formula  symmetry  observed  functional  ΔEf [eV/atom]
CsHgNiCl6  C2, No. 5  -  r²SCAN+U+rVV10  -1.03
Ca2Pt2Au  C2/c  -  r²SCAN  -0.92
La2Pd3Ga4Al  P-4m2, No. 115  -  r²SCAN  -0.82
La3Mn2Sn7  Cmmm  -  r²SCAN  -0.54
LaIn3Cl6  P2_1/c, No. 14  -  r²SCAN+rVV10  -1.67
HfZr2InC  P4/mmm, No. 123  -  r²SCAN  -0.61
Mg5AgGa2  Pbam  -  r²SCAN  -0.13
SnSO4  Pnma, No. 62  formation enthalpy -887 kJ/mol  r²SCAN+rVV10  -1.52
C14H18Cl2HgN2  P-4b2, No. 117  -  r²SCAN+rVV10  -0.15
Sr2FeGeN  P2_1/m, No. 11  -  r²SCAN  -0.59
ZrZnAl  Imma, No. 74  -  r²SCAN  -0.52
SrEu2V2O8  R-3m, No. 166  -  r²SCAN  -3.11